| crystal | space group | system | theory | result |
|---|---|---|---|---|
| Cu2ZnIn2S5 | Cm | - | DFT-r2SCAN | highest principal lattice thermal conductivity (LTC) at 300 K from an r2SCAN phonon BTE calculation 8.69 W/(m K) |
| Dy2MgTiO6 | P2_1/c | - | DFT-r2SCAN | highest principal lattice thermal conductivity (LTC) at 300 K from an r2SCAN phonon BTE calculation 5.43 W/(m K) |
| Mg4CdSe5 | R3m | - | r2SCAN+rVV10 | highest principal lattice thermal conductivity (LTC) at 300 K from an r2SCAN phonon BTE calculation 10.22 W/(m K) |
| SrZn2O3 | Pmn2_1 | temperature: 300 | DFT-r2SCAN | highest principal lattice thermal conductivity (LTC) at 300 K from an r2SCAN phonon BTE calculation 7.81 W/(m K); isotope-pure κ_ph at T = 300 K, averaged over directions (BTE, r2SCAN) 6.37 W/(m K); r2SCAN BTE 4ph share of heat-carrying phonon scattering at T = 300 K 10.4 %; phonon MFP at 50% of cumulative κ_L at 300 K from the Boltzmann transport equation with r2SCAN 28.4 nm; phononic thermal conductivity κ_ph parallel to the crystallographic a axis at 300 K from the BTE at the r2SCAN level 7.81 W/(m K); lattice thermal cond. κ_latt ∥ b (T = 300 K, r2SCAN, Boltzmann eq.) 5.40 W/(m K) |
| K2Al2Sb2O7 | P-3m1 | - | DFT-r2SCAN | highest principal lattice thermal conductivity (LTC) at 300 K from an r2SCAN phonon BTE calculation 2.50 W/(m K) |
| AgZnGaTe3 | Cm | - | DFT-r2SCAN | highest principal lattice thermal conductivity (LTC) at 300 K from an r2SCAN phonon BTE calculation 3.49 W/(m K) |
| ordered ZnSe0.8S0.2 | I-4 | temperature: 300 | DFT-r2SCAN | highest principal lattice thermal conductivity (LTC) at 300 K from an r2SCAN phonon BTE calculation 16.10 W/(m K); isotope-pure κ_ph at T = 300 K, averaged over directions (BTE, r2SCAN) 16.46 W/(m K); r2SCAN BTE 4ph share of heat-carrying phonon scattering at T = 300 K 12.8 %; phonon MFP at 50% of cumulative κ_L at 300 K from the Boltzmann transport equation with r2SCAN 253.4 nm; phononic thermal conductivity κ_ph parallel to the crystallographic a axis at 300 K from the BTE at the r2SCAN level 16.10 W/(m K); lattice thermal cond. κ_latt ∥ b (T = 300 K, r2SCAN, Boltzmann eq.) 16.10 W/(m K) |
| NdZnSbO | P4/nmm | - | DFT-r2SCAN | highest principal lattice thermal conductivity (LTC) at 300 K from an r2SCAN phonon BTE calculation 4.13 W/(m K) |